Simulation summary

Compound  Symmetry  Case  Functional  Remark  Result  expt.
CuNiScY  F-43m, cubic  -  GGA-PBEsol  -  calculated band gap 0.00 eV  -
Au2Cs3I  Immm, orthorhombic  -3% uniaxial strain along [001], other dimensions held  GGA-PBEsol  without LO-TO splitting  ω_max(Γ) 85 cm^-1  -
RuW  Pmma, orthorhombic  -  HISS  -  density of states N(E) averaged over approximately EF ± 0.2 eV 0.771 states/eV per atom; average band velocity magnitude at EF 4.506 10⁵ m/s  -
Mg2N4TaTi  P2/m, monoclinic  -  HSE06  doubtful: it includes the strain energy of another functional's geometry  E_form -1.31 eV per atom  -
LaBiAl2O6  R3  -  r²SCAN  without LO-TO splitting  ω_max(Γ) 752 cm^-1  -
Co2Al2Ge  P-3m1  -  SevenNet-0 (machine-learned potential)  -  volume per atom 13.4 Å³/atom  -
NbO2  C2/m, monoclinic  -  PBEsol+DMFT  -  calculated band gap 0.00 eV  NbO2 (I41/a): band gap 0.88 eV
Pb2GeSi7  Imm2  -  r²SCAN  without LO-TO splitting  ω_max(Γ) 462 cm^-1  -